Within DFT-HSE06, a nearest-neighbor B_Si–B_Si pair in zinc-blende SiC (3C polytype, charge -1, spin 1/2, about Cs symmetry, nucleus: C with 4 Si at 1.88 to 1.90 Å, 2.96 Å from the atom with the most spin, mean of 2 alike) is found to have an isotropic ¹³C hyperfine coupling constant of 15.0 MHz, a dipolar ¹³C hyperfine coupling constant T (A∥ = a_iso + 2T) of 3.92 MHz, a net spin within the atom's Voronoi cell of 0.036 electrons, a s-orbital spin population in the atom's PAW sphere of 0.003 electrons and a N_p↑ − N_p↓ in the atom's PAW sphere of 0.020 electrons. Within r2SCAN on HSE06 geometries, a nearest-neighbor Be_C–Ge_C pair in cubic diamond (C) (charge -1, spin 1/2, about C3v symmetry, nucleus: C with 4 C at 1.54 to 1.56 Å, 4.22 Å from the atom with the most spin, mean of 3 alike) (remark: in a test radical the isotropic part was over 25% off the all-electron value) is found to have an isotropic ¹³C hyperfine coupling constant of 8.02 MHz and a dipolar ¹³C hyperfine coupling constant T (A∥ = a_iso + 2T) of 0.60 MHz. C on O's site next to C on O's site in monoclinic ZrO2 (P21/c) (charge -1, spin 1/2, on the O site with 4 Zr at a mean 2.21 Å and the O site with 3 Zr at a mean 2.09 Å, about C1 symmetry, nucleus: C with 1 C at 1.44 Å and 4 Zr at 2.14 to 2.41 Å, part of the defect, 1.44 Å from the atom with the most spin) was studied in DFT-HSE06 (remark: this charge is never the stable one), where its isotropic ¹³C hyperfine coupling constant equals -5.36 MHz, its dipolar ¹³C hyperfine coupling constant T (A∥ = a_iso + 2T) equals 15.2 MHz, its net spin within the atom's Voronoi cell equals 0.190 electrons, its s-orbital spin population in the atom's PAW sphere equals 0.002 electrons and its N_p↑ − N_p↓ in the atom's PAW sphere equals 0.073 electrons.